Calculated properties

amorphous InGaZnO4 (cooled at 3 K/ps), O atom (bonded to 2 Ga and 1 Zn; 2.18 Å from the defect) at interstitial H (charge +1; as a hydroxyl; nearest metals Zn at 2.4 Å, In at 2.7 Å, Zn at 2.9 Å, Ga at 3.0 Å and Zn at 3.0 Å) by LAK on r²SCAN geometries (remark: such values missed their lab check; a learned potential made the glass; includes a lasting rearrangement of the glass) -> NQCC C_Q for ¹⁷O -4.41 MHz